Simulation summary

crystal; case; functional; remark; charge state of lowest formation energy for EF at the MoS2 monolayer VBM [e]; stable charge state with the Fermi level at the conduction band minimum of monolayer MoS2 [e]
N-decorated V_O near the interface between amorphous SiO2 and monolayer MoS2; 1.8 angstroms inside the SiO2 (amorphous) from interface 1; TASK; "one site in one model; shallow levels aren't counted"; 0.00; -1